Computed values

crystal, symmetry, system, functional, remark, energy of formation [eV/atom], experiment
CaAl2, P6/mmm, initial structure: P6/mmm, PET-MAD-S 1.6 (machine-learned potential), -, -0.28, CaAl2 (Fd-3m): formation enthalpy = -100 kJ/mol
La3TiAl2O9, P4/mmm, -, PBE, -, -3.22, -
Mg2GeSiO6, R3, -, SevenNet-0 (machine-learned potential), -, -2.44, -
HfSi2C2Sn, P3m1, -, r2SCAN, doubtful: it includes the strain energy of another functional's geometry, 0.41, -
In3AlAs4, Cc, -, LAK, doubtful: it includes the strain energy of another functional's geometry, -0.46, -
Cu4SSe, Amm2, -, r2SCAN, -, -0.14, -
SrPbTi2O6, P4/mmm, -, PBEsol, -, -2.84, -
MgCd2Mn3Te6, P4/mmm, -, SCAN, doubtful: it includes the strain energy of another functional's geometry, -0.43, -
RbNb2O5, Cmmm, -, PBEsol, -, -2.61, -
AsTaO4, Pnna, -, SevenNet-0 (machine-learned potential), -, -2.15, -
MgLiF3, Pm-3m, -, PET-MAD-S 1.6 (machine-learned potential), -, -3.36, -
SnGeSeTe, Pmm2, -, PBE, -, -0.22, -